DFT results

- KDy3S4 (space group P63/mmc): r2SCAN meta-GGA (remark: 4f moments left out) net moment 0.00 μB/atom
- FeSi8As7S8 (space group P1): HSE06 hybrid DFT calculated band gap 0.86 eV
- NbAlCl8 (space group Cmcm, no. 63): r2SCAN+rVV10 calculated least direct gap 2.41 eV
- La2Bi2Ti3O12 (space group I4/mmm): r2SCAN meta-GGA density 7.12 g/cm³, energy above competing phases 2 meV/atom, cohesive energy 6.17 eV/atom
- LiAlTe2 (space group I-42d), (211) surface: r2SCAN meta-GGA surface energy 0.47 J/m2
- Nb3Pt (space group Fm-3m), (110) surface: r2SCAN meta-GGA surface energy 2.17 J/m2
- YV6Ge6 (space group P6/mmm): r2SCAN meta-GGA net moment 0.00 μB/atom
- Ce2Ni2In (space group P4/mbm): r2SCAN meta-GGA bulk modulus 90 GPa
- Ga2Ca3N4 (space group C2/c, no. 15): DD-RSH-CAM calculated band gap by DD-RSH-CAM 3.59 eV
- Bi3NaO4Br2 (space group Cmcm, no. 63): HSE06 hybrid DFT calculated band gap 3.34 eV
- IrNi2Nb (001) surface (space group Cmcm, no. 63), spin-unpolarized: r2SCAN meta-GGA work function 5.02 eV
- TiScN2 (102) surface (space group P4/mmm, no. 123): r2SCAN meta-GGA work function 2.99 eV
- SrZn2As2 (space group P-3m1): r2SCAN meta-GGA shear modulus 38 GPa, Young's modulus 95 GPa
- SrSnP2O8 (space group C2/m, no. 12): r2SCAN+rVV10 net moment 0.00 μB/atom
- Al2Zn3Se6 (space group C2, no. 5): HSE06 hybrid DFT calculated least direct gap 2.86 eV
- CoFe6Si (space group R3m, no. 160): r2SCAN meta-GGA volume 11.3 Å³/atom